Task: estimate the HSE06 ΔSCF result for an O atom (bonded to 1 Si at 1.55 Å; 0.0 Å from the defect's centre; 0.8 Å into the amorphous SiO2 from the interface) at an O dangling bond (backed by one Si) (charge -1; 0.8 Å into the amorphous SiO2 from the interface) in a stack of Si(111) with an overlayer of SiO2 (model 2) (remark: atoms' shifts narrowly missed their lab check; one small model of the interface).
Answer: O 1s BE shift (reference: mean peak position inside the amorphous SiO2, defect absent) -5.48 eV

Task: estimate the HSE06 ΔSCF on r2SCAN geometries result for an O atom (neighbours Ga at 1.85 Å (which has 4 O), Zn at 1.97 Å (4 O), Zn at 2.10 Å (4 O), In at 2.24 Å (6 O); 3.59 Å from the defect) at an O vacancy (charge 0; the missing O was bonded to 2 In and 2 Zn; nearest metals In at 1.8 Å, In at 1.9 Å, Zn at 2.0 Å, Zn at 2.6 Å and Ga at 3.7 Å) in a-InGaZnO (In:Ga:Zn = 5:1:6) (remark: not checked against measurements; a learned potential made the glass).
Answer: XPS chemical shift ΔEb of the O 1s level relative to its mean in the defect-free film 0.73 eV

Task: estimate the r2SCAN ΔSCF result for an O atom (neighbours In at 2.12 Å (which has 5 O), In at 2.13 Å (5 O), In at 2.18 Å (5 O)) in amorphous InZnO_x (In/Zn = 2/1) (undefected host, quenched structure no. 5) (remark: not checked against measurements; a learned potential made the glass).
Answer: XPS chemical shift ΔEb of the O 1s level relative to its mean in the defect-free film 0.19 eV

Task: estimate the HSE06 ΔSCF on r2SCAN geometries result for an oxygen divacancy in rhombohedral AlLaO3 (R-3c, rhombohedral) (charge +2, atom: O with 2 Al at 1.83 to 1.93 Å and 4 La at 2.60 to 2.84 Å, 2.6 Å from the defect) (remark: such values missed their lab check).
Answer: O 1s core-level binding energy shift from the defect-free crystal 0.41 eV

Task: estimate the PBEsol ΔSCF on r2SCAN+rVV10 geometries result for an O atom (bonded to C, and to Si and Ti of the surface) of intact adsorbed HCHO on pristine C54 TiSi2(001) (adsorbed at a surface density of 0.64 × 10¹⁴ per cm²) (remark: not checked against measurements; the thin slab distorts; the surface is metastable, as it has a lower form).
Answer: O 1s binding energy shift relative to O bonded to C in gas-phase HCHO (work function of the adsorbate-free surface added) -3.69 eV

Q: What does r2SCAN ΔSCF give for an O atom (neighbours Ga at 1.86 Å (which has 4 O), Zn at 1.88 Å (4 O), In at 2.10 Å (6 O)) in amorphous In-Ga-Zn oxide (In:Ga:Zn = 2:3:1) (defect-free, quenched sample 8) (remark: not checked against measurements; a learned potential made the glass)?
A: The XPS chemical shift ΔEb of the O 1s level relative to its mean in the defect-free film is -0.28 eV.

Q: What does r2SCAN ΔSCF on r2SCAN+rVV10 geometries give for an O atom (in CoHO2; bonded to H and O) of the adsorbed product of the step O-Co(C5H5)* + H2O2 → O-Co(OOH)* + CpH (earlier: CoCp2 binds at O-H and loses Cp as CpH) on low-cristobalite SiO2 (101) facet terminated by single silanols at 4.9/nm² (adsorbed at a surface density of 0.61 × 10¹⁴ per cm²) (remark: not checked against measurements; the product may have lower forms)?
A: The O 1s XPS chemical shift vs. O bonded to both H and O in the free H2O2 molecule is -2.51 eV, the O 1s initial-state CLS relative to the O bonded to H and O in the free H2O2 molecule is -0.18 eV and the screening part of the O 1s BE shift vs. the O with H and O neighbors in gaseous H2O2 is -2.33 eV.

Task: estimate the r2SCAN ΔSCF on HSE06 geometries result for an O atom (bonded to 2 Si at 1.61 to 1.63 Å with an angle of 151°; 3.6 Å from the defect's centre; 5.4 Å into the amorphous SiO2 from the interface) at interstitial H (charge +1; 3.3 Å into the amorphous SiO2 from the interface) in a stack of amorphous Al2O3/amorphous SiO2 heterostructure (remark: atoms' shifts narrowly missed their lab check; one small model of the interface; includes this model's interface dipole).
Answer: O 1s BE shift (reference: mean peak position inside the amorphous Al2O3, defect absent) 1.24 eV

Task: estimate the PBEsol ΔSCF on HSE06 geometries result for an O atom (bonded to 2 Si at 1.69 to 1.74 Å, 1 Hf at 2.58 Å and 1 Zr at 2.61 Å; 3.3 Å from the defect's centre; 0.3 Å into the amorphous SiO2 from the interface) at an O vacancy with added Cl (charge +3; 0.5 Å into the amorphous SiO2 from the interface) in a stack of orthorhombic Hf0.5Zr0.5O2(100) on amorphous SiO2 (remark: atoms' shifts narrowly missed their lab check; one small model of the interface; the alloy is an ordered stand-in; includes this model's interface dipole).
Answer: O 1s XPS shift relative to the mean line of pristine orthorhombic Hf0.5Zr0.5O2 2.94 eV, initial-state (ground-state) contribution to the O 1s CLS vs. the mean line in pristine orthorhombic Hf0.5Zr0.5O2 2.08 eV and final-state term of ΔEB(O 1s) relative to the mean EB inside defect-free orthorhombic Hf0.5Zr0.5O2 0.86 eV

Q: What does PBEsol ΔSCF on r2SCAN geometries give for an O-for-P substitution complexed with a N-for-P substitution in InP (charge +1, atom: O with 3 In at 2.22 to 2.23 Å, part of the defect) (remark: such values missed their lab check; one k-point can split like atoms by about 0.3 eV)?
A: The O 1s binding energy minus that of oxygen substituting for phosphorus in charge state +1 is -0.40 eV.

Task: estimate the LAK ΔSCF on r2SCAN geometries result for an O atom (bonded to 1 Si at 1.59 Å and 1 Ti at 1.88 Å with an angle of 148°; 3.2 Å from the defect's centre; 2.1 Å into the amorphous SiO2 from the electrode's outer plane) at O on N's site (in the electrode's outer plane) in a stack of amorphous SiO2 sandwiched between TiN(001) electrodes with 1.7 additional O atoms/nm² (remark: atoms' shifts narrowly missed their lab check; one small model of the interface; the shift's zero is unsure by a few tenths of an eV).
Answer: O 1s CLS vs. the mean BE 3–5.5 Å from the metal in defect-free a-SiO2 -1.83 eV

Task: estimate the r2SCAN ΔSCF on HSE06 geometries result for an O atom (bonded to 1 Si at 1.59 Å and 1 Hf at 1.99 Å with an angle of 141°; 4.6 Å from the defect's centre; 1.3 Å into the amorphous SiO2 from the interface) at an O vacancy (charge -1; spin moment 1 μB; 0.6 Å into the amorphous SiO2 from the interface) in a stack of amorphous SiO2 with a monoclinic HfO2(001) overlayer (remark: atoms' shifts narrowly missed their lab check; one small model of the interface; the mean of any spin-split line; includes this model's interface dipole).
Answer: O 1s core-level shift relative to the mean binding energy inside the defect-free monoclinic HfO2 -0.36 eV